Calculated properties

We ran r²SCAN shifted to the HSE06 gap on HfSrF6 in Cmme and found that its static refractive index n(0) is 1.52, its electronic contribution to the dielectric constant is 2.32, its n(589 nm) is 1.53, its birefringence Δn at long wavelengths is 0.016, its birefringence at 589 nm is 0.017 and its Abbe number is 99.